First-principles data

orthorhombic Rb<sub>2</sub>Cu<sub>2</sub>TeS [Pmmn] by r²SCAN -> calculated band-gap energy 1.77 eV